First-principles data

Formula; Space group; Case; Theory; Remark; Result
tetragonal PdPtAuZn; I4/mmm; -; r2SCAN; -; formation energy per atom -0.4 eV per atom
orthorhombic SrAu2SnS4; I222; -; PBEsol; -; reciprocal of the direction-averaged inverse hole effective mass 0.504 m0
monoclinic Al5P4Sb; Cm; -; HSE06; -; "lattice parameter along the a axis 13.14 Å; b-axis length 3.966 Å; c-axis lattice parameter 9.714 Å"
monoclinic YScAlInN4; P2/m; -; PBEsol; -; volume per atom 12 Å³ per atom
Al8As5Sb3; P1; Ge substituting for Sb (site 3 of 3), 1 in 6; SevenNet-l3i5 (machine-learned potential); -; substitution energy 0.2 eV
orthorhombic LuPd2Si; Pnma; bismuth at the silicon position, 1 out of 8; PBEsol; -; density of electronic states g(E) within roughly 0.4 eV on either side of the Fermi level 0.391 states/eV per atom
MgAg6Al; P4/mmm; neutral Mg-on-Al antisite, 32-atom cell; GAM; -; density of electronic states g(E) within roughly 0.4 eV on either side of the Fermi level 0.282 states/eV per atom
InGa2N2As; P3m1; (11-20) surface, 3.6 Å film; HSE06; -; IP 6.0 eV
hexagonal Zr5Sb3; P63/mcm; neutral native zirconium interstitial, 32-atom simulation cell, Zr-rich chemical potentials; PBEsol; -; defect formation energy 1.2 eV
trigonal RuNiCu8Al2; P3m1; neutral vacant aluminum site (next to 8 Cu), 36-atom supercell, elemental reference states; HSE06; doubtful: it includes the strain energy of another functional's geometry; defect formation energy 1.3 eV
tetragonal Ni2TlSe2(101) surface; I4/mmm; 3.7 Å thick layer; PBEsol; -; surface energy per unit area 0.5 J m⁻²
trigonal TaWCo4; P-3m1; -; EAM (force field); -; compression modulus 207 GPa